DFT results

[r2SCAN + defect scattering theory] WSi2 [I4/mmm], Si on W's site (remark: not checked against measurements; only the initial slope, as a whole at.% may add far less; may not be converged with the cell's size): average residual resistivity per at.% over crystal directions, dilute limit = 218 μΩ cm per at.%, dρ_0,a/dc (c → 0) = 270 μΩ cm per at.%, residual resistivity increase per at.% of defects along [001], dilute limit = 114 μΩ cm per at.%
[rev-vdW-DF2] adsorbed MoO2Br2 on Mo(110) with preadsorbed B at 23.2 atoms/nm², 1.12 nm² cell (remark: this method missed its lab check on clean surfaces; it may split as it lands; it binds differently on the clean surface): change in adsorption energy relative to the clean surface (positive = weaker binding) = 4.91 eV
[optB86b-vdW] a parallel bilayer of GaSe-type AlS on H-MoTe2 in AbA BccB stacking, sites lettered from the bottom, anions in capitals, strained to a common lattice (remark: not checked against measurements; sensitive to the choice of valence shells): interlayer separation measured between the facing planes of atoms = 3.339 Å
[r2SCAN+rVV10//rev-vdW-DF2] the reaction HCOOH* → CHOH* + O* on Ru(10-15) (remark: not checked against measurements): energy change of the surface reaction, each species adsorbed on its own = -0.57 eV
[RPBE//r2SCAN+rVV10] α-cristobalite SiO2(101) (initially 4.9 F/nm²) after 3.7 (O → 2 F) exchanges per nm², reaction O(surface) + 2 HF(g) → 2 F(surface) + H2O(g), 1.63 nm² cell (remark: not checked against measurements): avg. reaction energy, zero to current coverage = -0.63 eV, ΔE_r averaged over the coverage interval starting at 2.5 nm⁻² and ending at this coverage = -0.48 eV
[scalar-relativistic CCSD(T)] Ca + Ta system (two neutral atoms in free space), lowest electronic state found, relative to the separate atoms (remark: not checked against measurements; lacks spin-orbit coupling, which matters here): energy relative to the separated atoms at R = 1.6 Å = 11.92 eV, energy relative to the separated atoms at R = 1.8 Å = 5.269 eV, energy relative to the separated atoms at R = 2 Å = 2.609 eV, energy relative to the separated atoms at R = 2.4 Å = 0.488 eV
[r2SCAN+rVV10] hydrogenated amorphous silicon carbonitride (a-SiCN:H, 39 at.% H, Si36N22C28H54 cell), reaction Si-H + H2 → Si-H + H2 of one molecule with one Si-H bond, lowest found in a search over such bonds (remark: this method missed its lab check on reaction energies; the glass is a bond-switching model; an exchange, so it measures only a rearrangement of the glass): reaction energy (relative to the gas-phase molecule and pristine glass, by-product in the gas phase, negative if exothermic) = -0.41 eV
[HSE06-D3//r2SCAN+rVV10] trifluoroacetylacetone (enol) adsorbed on Si(100)-(2×1), with one H on each dimer atom, coverage 0.85 per nm², reacted: C5H6O2F3 (with H from the surface, on Si), 1 O-H bond opened and 1 O-H bond formed (remark: not checked against measurements; other products may be lower): reactive adsorption energy from the gas (negative if exothermic) = -1.49 eV
[r2SCAN-D4//ωB97X-D3(BJ)] electron ionization of gaseous MnCl(CO)3 with neutral loss of MnCl(CO)2 to leave CO⁺ and 2 free electrons (remark: not checked against measurements): thermochemical threshold E_th(0 K) = 15.51 eV
[TASK on r2SCAN geometries] Si (Fd-3m) doped with 1.85 at.% substitutional In (9.2×10²⁰ cm⁻³), periodic array of neutral dopants, at the undoped r2SCAN lattice, no spin-orbit coupling (remark: not checked against measurements): valence band maximum minus Fermi energy for the pristine crystal with an equal number of holes in the rigid-band picture = 0.323 eV, rigid-band density of states at the Fermi level of the undoped host at the same hole concentration = 4.5e+21 per eV per cm³
[r2SCAN] O interstitial defect in a low-density amorphous InGaZnO4 network (4.75 g cm⁻³), at a site where it rests at charge 0 as a peroxide ion, with O bonded to Ga at 1.89 Å, In at 2.15 Å, and O bonded to Zn at 2.05 Å, In at 2.22 Å (remark: a learned potential made the glass; not checked against measurements, and a related check on crystals missed; the RPA puts such levels lower in energy; one site in one model; includes a lasting rearrangement of the glass): (2-/0) CTL below the CBM = 1.16 eV
[PBEsol on HSE06 geometries] 4H-SiC [P63mc], Ti on Si's site, 4H polytype, charge -1, spin 1/2, on the quasi-cubic site of Si, about C1 symmetry, nucleus: Si with 4 C at 1.84 to 1.91 Å, 3.02 Å from the atom with the most spin (remark: not fully relaxed; sensitive to the k-mesh): site spin magnetisation (Voronoi-cell integration) = 0.014 electrons
[r2SCAN+rVV10] amorphous Si4O5N2, one Ne atom, at one cell's bottleneck, in a ring of 7 Si, 3 N and 4 O atoms, centred 2.2 Å from the nearest atom of the undisturbed glass, closest contact Ne to O 2.40 Å (remark: a learned potential made the glass): jump length across the barrier = 6.1 Å, net displacement of the most displaced host atom in the barrier-crossing event = 0.1 Å, diffusion barrier of that individual hop from its less stable site, with coarser settings = 0.31 eV, diffusion barrier of that individual hop from its more stable site, with coarser settings = 0.42 eV
[rev-vdW-DF2] CH2CH* → C2H2* + H* on Al/Co-terminated CoAl(110) (remark: this method missed its lab check): forward activation barrier from the adsorbed reactant = 0.49 eV
[harmonic transition-state theory on rev-vdW-DF2] surface reaction RhF6(ads) + B(ads) → RhF5(ads) + BF(ads) on Rh(111) (remark: this method missed its lab check on barriers): log10 k_fwd (s⁻¹ per site, unit coverages) at 200 °C = 7.1, log10 k_fwd (s⁻¹ per site, unit coverages) at 300 °C = 8.0, log10 k_fwd (s⁻¹ per site, unit coverages) at 400 °C = 8.7, log₁₀(k_−1/s⁻¹), reverse step, per site with θ = 1 for each reacting adsorbate, T = 300 °C = -20.1
[HSE06-D3(BJ)//r2SCAN+rVV10] uncovered Ge(100)-p(2×2) with buckled surface dimers, reaction Hf(NMe2)3* → Hf(NMe2)2* + NMe2* (further dissociation; following Hf(NMe2)4 → Hf(NMe2)3* + NMe2*; the grafted Hf is bonded to three Ge of the surface), 1.28 nm² cell (remark: not checked against measurements): transition-state energy relative to an intermediate = 2.31 eV, ΔE‡_rev = 0.14 eV
[DD-PBE0 on r2SCAN+rVV10 geometries] anatase-phase TiO2, (112) film at -1% biaxial strain, space group C2/c (remark: not checked against measurements): calculated band gap E_g = 3.48 eV
[a collision-limit estimate on PBE0-D3(BJ)] gas-phase reaction AlBr3(thf) → AlBr3 + THF, thf: tetrahydrofuran (remark: not checked against measurements): upper limit of log10 k∞ (k∞ in s⁻¹) at 200 °C = 2.6, upper limit of log10 k∞ (k∞ in s⁻¹) at 300 °C = 5.4, upper limit of log10 k∞ (k∞ in s⁻¹) at 400 °C = 7.4
[B2GP-PLYP-D3(BJ)//ωB97X-D3(BJ)] gas-phase dissociative electron attachment e⁻ + SiF3(NMe2) → SiF2(NMe2)⁻ + F (remark: not checked against measurements): thermochemical threshold E_th(0 K) = 5.25 eV
[r2SCAN+rVV10] one Sc atom on suspended single-layer 1H-WS2 with two adjacent S2 double vacancies, each an empty column (remark: this method missed its lab check): −ΔE_ads at the most stable site, relative to the free atom = 5.08 eV, transition-state energy relative to the isolated atom, for passage through the sheet = -2.04 eV, energy relative to bulk Sc at its deepest site = -0.88 eV, ΔE_TS for passing through the sheet (ref. bulk Sc) = 2.16 eV, ΔE_min (ref. adatom on pristine sheet) = -3.21 eV, saddle-point energy for permeation through the sheet, relative to an adatom on the pristine sheet = -0.17 eV
[ωB97M(2)//PBE0-D3(BJ)] gas-phase reaction Hf(NiPr2)(OMe)3 → Hf(NHiPr)(OMe)3 + propene (remark: not checked against measurements): molar enthalpy of reaction, Δ_rH_m, at 298 K = 74.1 kJ/mol
[HSE06 ΔSCF on r2SCAN+rVV10 geometries] monoclinic HfO2(-111) fluorinated to 18.3 F atoms/nm², Mo atom (bonded to 6 C) of intact adsorbed Mo(CO)6, coverage 0.76 per nm² (remark: its lab check passed, but had no case like this; the surface is metastable, as it has a lower form; its calibration, in a metal, may not carry over; a bond of the surface opens; less sure for a transition metal in a compound): Mo 3d5/2 core-level binding energy (CLBE, from the surface's pre-adsorption vacuum level, aligned to one measured peak) = 234.77 eV
[rev-vdW-DF2] O(ads) on the Si-terminated (111) face of NiSi2, the most weakly bound atom of an adsorbed layer of 5.9 O atoms/nm² (3 per cell), with the others left on the surface, most stable site (remark: the layer reconstructs the surface, and other reconstructions may be lower; metastable, as a structure with a displaced host atom lies lower): max. host atom displacement (combined effect of all O in the cell) = 1.34 Å, host deformation energy E_def (per cell, all O atoms combined) = 2.05 eV
[scalar-relativistic r2SCAN] Na + Re system (two neutral atoms in free space), lowest electronic state found, relative to the separate atoms (remark: not checked against measurements): energy relative to the separated atoms at R = 0.6 Å = 654.8 eV, energy relative to the separated atoms at R = 0.7 Å = 376.6 eV, energy relative to the separated atoms at R = 0.8 Å = 231.2 eV
[PBEsol] single Cu adatom at a triangular-microfacet step edge (B step) on the (111) face of Au (remark: the same calculation in r2SCAN+rVV10 missed its lab check on metal adatoms): adsorption energy of the adatom attached to the step from the lower terrace, free-atom reference (negative = bound) = -3.643 eV
[scalar-relativistic r2SCAN] Fe + Nb system (two neutral atoms in free space), lowest electronic state found, spin-unrestricted: spin-squared expectation value ⟨S²⟩ at 0.6 Å = 3.76, spin-squared expectation value ⟨S²⟩ at 0.7 Å = 0.80, spin-squared expectation value ⟨S²⟩ at 0.8 Å = 0.79, spin-squared expectation value ⟨S²⟩ at 0.9 Å = 0.82, spin-squared expectation value ⟨S²⟩ at 1 Å = 0.89, spin-squared expectation value ⟨S²⟩ at 1.1 Å = 0.98
[B3LYP-D4/C-PCM] the intermediate in the aqueous cleavage of the Si-O bond of Si(CH3)3-OSiH3 (a cluster model of a low-k organosilicate) by NH3, 3 further explicit waters, etchant at 1 mol/L, associative path; at this point: adduct: Si(central)–O(leaving) bond length = 1.804 Å, Si–N bond distance (new bond) = 2.326 Å, angle subtended at the central atom by the added group and the leaving group = 180 degrees
[DD-r2SCAN] β-silicon nitride, substitutional Sb on the Si site (SbSi), net spin 1 μB at charge 0 and 0 μB at charge -1, in a metastable form at charge 0 (remark: it has rearranged away from the named sites; one charge is never the lowest (negative U)): ΔQ in the one-dimensional configuration coordinate diagram (0/-1) = 1.11 amu^½ Å, maximum displacement of any atom between the q = 0 and q = -1 geometries = 0.11 Å
[HSE06] monoclinic zirconia, O vacancy defect neighboring substitutional C on the O site (VO–CO), charge -1, spin 1/2, on the O site with 4 Zr at a mean 2.21 Å and the O site with 3 Zr at a mean 2.09 Å, about C1 symmetry, nucleus: Zr with 5 O at 2.11 to 2.20 Å and 1 C at 2.12 Å, 4.15 Å from the atom with the most spin: site spin magnetisation (Voronoi-cell integration) = 0.154 electrons, site-projected net spin of s character (PAW sphere) = 0.009 electrons, PAW-sphere p spin population of the atom = 0.002 electrons, atomic d spin population ρ_d (PAW sphere) = 0.061 electrons, f-projected spin magnetization within the atom's PAW sphere = 0.001 electrons
[ωB97X-D3(BJ)] gaseous AuMe(PF3), name: methyl(trifluorophosphine)gold: zero-point energy = 1.268 eV
[LAK on r2SCAN geometries] amorphous Ga2O3, Ga atom (bonded to 4 O at 1.80 to 1.84 Å), defect-free, quenched sample 4 (remark: such values missed their lab check; a learned potential made the glass): ⁷¹Ga quadrupole coupling C_Q (eQV_zz/h) = 13.8 MHz
[HSE06-D3//r2SCAN+rVV10] BrF3 on hydroxylated α-Al2O3(0001) with 15.3 bridging OH per nm², coverage 0.73 per nm², intact (remark: not checked against measurements): E_slab+ads − E_slab − E_ads,free = -1.37 eV